| formula | symmetry | case | functional | remark | result |
|---|---|---|---|---|---|
| monoclinic HfSSe | Pm | - | r2SCAN+rVV10 | - | cell volume per atom 23.8 Å³ per atom |
| orthorhombic Nb2WTiO8 | Cmmm | - | WC | - | formation enthalpy -2.60 eV atom⁻¹ |
| CO2-III | - | 2 GPa | mBJ | - | directional harmonic mean hole mass ⟨1/mh*⟩⁻¹ 3.323 m_0 |
| Y6IrS12 | R-3 | - | r2SCAN | doubtful: the result may have an error that comes from the set-up or the analysis | mean first-shell distance ⟨R⟩ for the S site 2.673 angstrom |
| triclinic RbB3S5 | P1 | - | PET-OMat-S (machine-learned potential) | - | cell volume per atom 23.1 Å³ per atom |
| N | Cmcm | at 1.5 GPa | HSE06+D3 | - | cell volume per atom 17.3 Å³ per atom |
| Ni2PdSn2 | P3m1 | - | PBEsol+DMFT | - | maximum PM-phase persistent d-shell moment 0.081 Bohr magnetons; maximum instantaneous local moment of a d shell 0.981 Bohr magnetons; effective mass enhancement 1.261 |
| LiNCO | R3m | - | HSE06 | - | lowest zone-center optical phonon frequency (negative if imaginary) 67.48 cm-1 |